Simulation summary

* bare Ni(111) slab, recoil ejection of Ni from the surface, Ni at the very top of the surface launched straight out along the normal, 9×Ni-Ni bonds, A = 0.62 nm², T = 0 K: r2SCAN molecular dynamics (remark: not checked against measurements) estimated outward kinetic energy E_k retained by the nickel atom after ejection by a recoil of 6.479 eV 0.28 eV, estimated outward kinetic energy E_k retained by the nickel atom after ejection by a recoil of 8.567 eV 2.42 eV